DFT results

Formula & Case & Method & Remark & Arrhenius parameter E_a of molecular desorption at 250 °C [eV] & log10(k_des/s⁻¹) for molecular desorption at 150 °C & log10(k_des/s⁻¹) for molecular desorption at 250 °C & log10(k_des/s⁻¹) for molecular desorption at 350 °C & log10(k_des/s⁻¹) for molecular desorption at 450 °C \\
\hline
methylated amorphous SiO2 (a model of SiOCH), with 2.8 Si-CH3 and 1.4 OH per nm² & dichlorodimethylsilane adsorbed, 1.45 nm² cell & transition-state theory on optB88-vdW//r2SCAN+rVV10 & not checked against measurements; one patch of a glass that a learned potential made; the slab may have a lower form & 0.66 & 8.5 & 10.1 & 11.1 & 11.8 \\